First-principles data

Within HSE06, Cd on Ga's site in beta-Ga2O3 (C2/m) (on the Ga site with 6 O neighbours at a mean 2.00 Å, net spin 1 μB at charge 0 and 0 μB at charge -1) (remark: the host also self-traps holes; from an extrapolated curve; such barriers missed their lab check, and real ones can be far lower) is found to have a classical capture barrier from the configuration-coordinate curves (hole capture at charge -1) of 0.03 eV.

Within HSE06, the Li(i)-Sr(Hf) complex in baddeleyite-type hafnium dioxide (net spin 1 μB at charge +2 and 0 μB at charge +1) (remark: the carrier changes its orbital on the way; the host also self-traps holes; from an extrapolated curve; such barriers missed their lab check, and real ones can be far lower) is found to have a classical capture barrier from the configuration-coordinate curves (hole capture at charge +1) of 0.17 eV and a Marcus capture barrier (hole capture at charge +1) of 0.18 eV.